Within DD-RSH-CAM, a nitrogen interstitial defect in gallium aluminum arsenide Ga7AlAs8 [F-43m, cubic] (alloy with an ordered atomic arrangement) (remark: a lower state may be missing; this method missed its lab check) is found to have a highest stable defect charge state of 0.00 e and a lowest stable charge state q of -1 e. Within LAK on r²SCAN geometries, a Ga atom (bonded to 4 O; 3.90 Å from the defect) at an O vacancy holding one H (charge +1; as H on metal; the missing O was bonded to 2 In and 2 Zn; nearest metals Zn at 2.0 Å, In at 2.1 Å, In at 2.1 Å, Ga at 3.7 Å and Ga at 3.7 Å) in amorphous InGaZnO_x (In/Ga/Zn molar ratio 5/1/6) (remark: such values missed their lab check; a learned potential made the glass; includes a lasting rearrangement of the glass) is found to have a ⁷¹Ga quadrupolar coupling constant C_Q of -14.1 MHz. W diffusion along the Σ13 (510)[001] symmetric tilt grain boundary in bcc Mo was studied in DFT (r2SCAN) (remark: this method missed its lab check; may depend on the cell's width), where its activation energy in the easiest direction minus the bulk value equals -2.04 eV and its activation energy in the easiest direction minus the bulk value, plus the segregation energy equals -2.04 eV. Within r²SCAN+rVV10, NH2 adsorbed on bare Ge(111), with adatoms and rest atoms (2×2) (coverage 0.60 per nm², intact) (remark: the gap nearly closes, so it's sensitive to the cell and method; at best metastable, as a reacted form is lower in r2SCAN+rVV10) is found to have a shortest N_ads–Ge_surf bond distance of 1.86 Å and a largest Δd(N-H) on adsorption of -0.011 Å.